Computed values

1. pristine (100) surface of TiN, reaction MoCl5 → MoCl4* + Cl* at a full inhibitor layer of trimethoxy(phenyl)silane (bound by SiPh(OMe)3 → SiC8H11O2* + CH3O*; 1.1 per nm²), 1.78 nm² surface unit cell: r²SCAN+rVV10 (remark: its electronic state is in doubt) atoms-in-molecules (AIM) charge of the reacting Ti atom at the transition state 1.77 e, atoms-in-molecules (AIM) charge of the reacting Mo atom at the transition state 1.32 e, atoms-in-molecules (AIM) charge of the reacting Cl atom at the transition state -0.69 e
2. adsorbate-free rutile-type TiO<sub>2</sub>(110), etch step COF2(g) → COF (on 1 O) + F (on 1 Ti) (COF2 breaking its C-F bond), surface unit cell of 1.15 nm²: r²SCAN+rVV10 (remark: sensitive to the slab's thickness) atomic charge of the reacting Ti atom at the transition state from Bader analysis 2.38 e, atomic charge of the reacting O atom at the transition state from Bader analysis -1.07 e, atomic charge of the reacting C atom at the transition state from Bader analysis 2.32 e, atomic charge of the reacting F atom at the transition state from Bader analysis -0.63 e